Simulation summary

When chalcopyrite zinc silicon nitride (ε$_{biax}$ = +1% in the (001) plane) is calculated with DFT (LDA), the calculated E$_{g}$ (direct) is 3.333 eV. We ran DFT-r2SCAN on trigonal Ga$_{2}$AsSb (space group No. 156) (at 8 GPa) (remark: without LO-TO splitting) and found that its highest optical phonon frequency at Γ is 290 1/cm. When tetragonal Ni$_{5}$GeSn (space group No. 123) is calculated with DFT-HSE06, the atomic volume is 12.9 Å³/atom. When orthorhombic scandium zinc gallium oxide (ScZnGaO$_{4}$) (space group No. 74) is calculated with DFT-r2SCAN, the cell parameter a is 5.967 Å, the b lattice parameter is 6.118 Å, the unit cell dimension c is 8.510 Å, the D$_{calc}$ is 5.218 g/cc and the average nearest-neighbour interatomic distance is 2.002 Å. We ran DFT-PBEsol on orthorhombic Pd-Al compound Pd$_{2}$Al (space group No. 36) (lattice fixed to that of Au$_{2}$Al) and found that its frequency of the lowest Γ-point optical mode (negative values denote imaginary frequencies) is 57.64 1/cm. We ran DFT (LDA) on orthorhombic Al$_{2}$In$_{2}$P$_{3}$Sb (space group No. 25) and found that its heat of formation is -0.29 eV per atom. When orthorhombic In$_{5}$P$_{4}$Sb (space group No. 44) (ε$_{biax}$ = -2.4% in the (100) plane) is calculated with MACE-MPA-0 (machine-learned potential), the atomic volume is 27.5 Å³/atom. We ran DFT-HSE06 on CaNbB4 (space group P6/mmm) and found that its density of electronic states g(E) within roughly 0.4 eV on either side of the Fermi level is 0.251 states/eV per atom. When CMoNZr₂ (space group C2) is calculated with DFT-HSE06, the heat of formation is -0.89 eV per atom. We ran BEEF-vdW on hexagonal Lu$_{4}$SnC$_{2}$Sb (space group No. 187) and found that its density of electronic states g(E) within roughly 0.2 eV on either side of the Fermi level is 0.324 states/eV per atom. When orthorhombic vanadium niobium molybdenum silicide (V$_{2}$NbMoSi$_{4}$) (space group No. 25) is calculated with DFT-PBEsol, the Debye temperature derived from elastic moduli is 426.3 K. When HgCd2S2Te (space group P3m1) is calculated with PET-MAD-S 1.6 (machine-learned potential), the heat of formation is -0.54 eV per atom. When orthorhombic V-Ru-Pt-Au compound VRuPtAu (space group No. 47) (ε$_{biax}$ = +3% in the (100) plane) is calculated with DFT-PBEsol, the atomic volume is 14.8 Å³/atom. We ran DFT-PBEsol on Sr2PtO4 (space group Cmmm) and found that its orientationally averaged effective hole mass (harmonic average) is 1.403 m_e, its G$_{H}$ is 44.11 GPa, its modulus of elasticity (Hill average) is 115.0 GPa, its Voigt-Reuss-Hill Poisson ratio ν$_{VRH}$ is 0.303 and its polycrystalline longitudinal sound velocity is 5.006 km s⁻¹. When Sc3InN4 (space group Pm-3m) (at 7.5 GPa) is calculated with DFT-PBEsol, the atomic volume is 11.1 Å³/atom. We ran r2SCAN+D3(BJ) on MgRh5 (space group R32) (at 3 GPa) and found that its atomic volume is 13.6 Å³/atom. When tetragonal lithium strontium copper oxide (LiSr$_{2}$CuO$_{4}$) (space group No. 123) is calculated with DFT-HSE06, the bulk modulus B$_{0}$ is 101 GPa. We ran DFT-PBEsol on tetragonal lithium mercury thallium sulfide (LiHg$_{2}$TlS$_{4}$) (space group No. 121) and found that its heat of formation is -0.43 eV per atom. When tetragonal barium beryllium antimonide (BaBe$_{2}$Sb$_{2}$) (space group No. 139) is calculated with DFT (LDA), the density of electronic states g(E) within roughly 0.2 eV on either side of the Fermi level is 0.090 states/eV per atom. When monoclinic potassium gallium selenide (KGaSe$_{2}$) (space group No. 15) (ε$_{biax}$ = +2.4% in the (001) plane) is calculated with HSE06+BSE, the lowest direct exciton binding energy is 0.839 eV and the RI at 589 nm (incl. excitons) is 2.404. We ran PBEsol+D3(BJ)+U on SrCu2SiS4 (space group I-42m) and found that its orientationally averaged effective hole mass (harmonic average) is 0.702 m_e. When Co2Ag3 (space group R-3m) is calculated with DFT-PBEsol, the bulk modulus B$_{0}$ is 149 GPa. We ran DFT-r2SCAN on monoclinic CaGe$_{2}$O$_{5}$ (under uniaxial strain of -3% in the [010] direction, other dimensions fixed) and found that its calculated electronic band gap is 3.78 eV. We ran DFT (LDA) on orthorhombic Zr-Ti-Pd compound ZrTi$_{3}$Pd$_{2}$ (space group No. 38) (remark: doubtful: it includes the strain energy of another functional's geometry) and found that its mixing energy relative to Zr$_{2}$Pd and Ti$_{2}$Pd in the I4/mmm structure is 28.77 meV atom⁻¹.